Calculated properties

rev-vdW-DF2//r²SCAN+rVV10 gives the etch step (*Si)2(*SiH)Si(NH2) + HF(g) + H2O(g) → (*Si)(*SiH)SiF(NH2) + *SiH + H2O(g) (HF breaking the Si-Si back bond, with H2O as the proton's relay) on silicon (100)-(2×1) surface whose dimers each carry one NH2 and one H, with NH2 always on the same side of the row (1.18 nm² cell) (remark: not checked against measurements) an energy change on co-adsorbing the two unreacted molecules (negative means bound) of -1.26 eV, a net energy change from isolated reactants to isolated products of -0.65 eV, an overall reaction energy at the best site identified (reactants and products both separated) of -0.81 eV and a reaction energy ΔEr (free reactants to adsorbed products, desorption excluded) of -0.97 eV.
ωB97M-V//r²SCAN+rVV10 with a CCSD(T) cluster correction gives the etch step (*O)2SiF(OH) + HF(g) + HF(g) → (*O)SiF2(OH) + *OH + HF(g) (HF breaking the Si-O back bond, with a second HF as the proton's relay) on OH-terminated α-quartz SiO2(0001) (9.7 geminal silanols/nm²) (1.44 nm² cell) (remark: not checked against measurements) a total co-adsorption energy of the two molecules in the initial state, negative for binding of -0.98 eV, an energy of reaction between the separated reactants and the separated products of -0.03 eV and an energy of the adsorbed products relative to the separated reactants, before desorption of -0.48 eV.
RPBE//r²SCAN+rVV10 gives the etch step (*Ge)2Ge(OH)2 + H2O(g) + H2O(g) → (*Ge)Ge(OH)3 + *GeH + H2O(g) (H2O breaking the Ge-Ge back bond, with a second H2O as the proton's relay; once the site has reacted with 1 H2O) on Si0.5Ge0.5(100) 2×1 with a single H bonded to each dimer atom (1.22 nm² cell) (remark: not checked against measurements; one random arrangement of the alloy) a total co-adsorption energy of the two molecules in the initial state, negative for binding of -0.41 eV, an energy of reaction between the separated reactants and the separated products of 0.64 eV, a ΔE (separated reactants → separated products, best site) of 0.61 eV, an energy of the adsorbed products relative to the separated reactants, before desorption of 0.61 eV and a desorption energy of the gaseous reaction product of 0.04 eV.
RPBE//r²SCAN+rVV10 gives the etch step (*N)2(*NH)Si(NH2) + HF(g) + HF(g) → (*N)(*NH)SiF(NH2) + *NH + HF(g) (HF breaking the Si-N back bond (to *N), with a second HF as the proton's relay) on amorphous Si3N4 with 4.3 NH2 and 4.3 NH per nm² (at the Si that starts bonded to N at 1.71, N at 1.71, N at 1.81 and N at 1.85 Å, whose 1.81 Å bond breaks, 1.16 nm² cell) (remark: not checked against measurements; a lower adsorbed state, with the proton already passed, may exist; a proton is already shared or passed in the adsorbed state; one patch of a glass that a learned potential made; one site of one small amorphous model; the surface is metastable, as it has a lower form) an energy change on co-adsorbing the two unreacted molecules (negative means bound) of -1.04 eV.
HSE06-D3(BJ)//r²SCAN+rVV10 with a ωB97M-V cluster correction predicts that the etch step (*Ge)3GeF + HF(g) + H2O(g) → (*Ge)2GeF2 + *GeH + H2O(g) (HF breaking the Ge-Ge back bond, with H2O as the proton's relay) on Ge(111), with one H on each top Ge atom (1.25 nm² cell) (remark: not checked against measurements) has an energy change on co-adsorbing the two unreacted molecules (negative means bound) of -0.87 eV, a net energy change from isolated reactants to isolated products of 0.33 eV, a reaction energy ΔEr (free reactants to adsorbed products, desorption excluded) of 0.04 eV and an energy required to desorb the volatile reaction product of 0.28 eV.
rev-vdW-DF2//r²SCAN+rVV10 predicts that the etch step *HfCl2 + *O + HF(g) + H2O(g) → *HfCl2-F + *O-H + H2O(g) (HF splitting its H-F bond over HfCl2 and O, with H2O as the proton's relay) on chlorinated monoclinic HfO2 (-111) slab, with terminal Cl at 2.3 per nm² and bridging Cl at 6.9 per nm² (at a site where one Hf atom starts bonded to O at 1.98, O at 2.03, O at 2.06, O at 2.17, O at 2.31, Cl at 2.42, Cl at 2.73 Å, 1.31 nm² cell) (remark: not checked against measurements; includes the strain of a crowded layer) has a total co-adsorption energy of the two molecules in the initial state, negative for binding of -0.79 eV, an energy of reaction between the separated reactants and the separated products of 1.02 eV, a ΔE (separated reactants → separated products, best site) of -0.99 eV and an energy of the adsorbed products relative to the separated reactants, before desorption of 0.41 eV.
rev-vdW-DF2//r²SCAN+rVV10 predicts that the etch step (*C)3SiH + HF(g) + HF(g) → (*C)3SiF + HF(g) + H2(g) (HF replacing H, with a second HF as the proton's relay) on 4H-SiC(0001) with a single hydrogen atom chemisorbed on each first-layer Si atom (0.98 nm² cell) (remark: not checked against measurements; on the hexagonally stacked one of this polytype's two terraces) has an energy change on co-adsorbing the two unreacted molecules (negative means bound) of -0.44 eV, a net energy change from isolated reactants to isolated products of -1.28 eV, a reaction energy ΔEr (free reactants to adsorbed products, desorption excluded) of -1.55 eV and an energy to remove the two co-adsorbed product molecules to the gas phase of 0.27 eV.
RPBE//r²SCAN+rVV10 predicts that the etch step *Al + *NH2 + HF(g) + H2O(g) → *Al-F + H2O(g) + NH3(g) (HF turning NH2 into NH3, with H2O as the proton's relay) on AlN(0001) with 3 NH2 + 1 NH3 per four top-layer Al atoms, one on each (1.00 nm² cell) (remark: not checked against measurements; the polar slab has an unscreened field) has an energy change on co-adsorbing the two unreacted molecules (negative means bound) of -0.48 eV, a net energy change from isolated reactants to isolated products of -1.95 eV and a reaction energy ΔEr (free reactants to adsorbed products, desorption excluded) of 1.34 eV.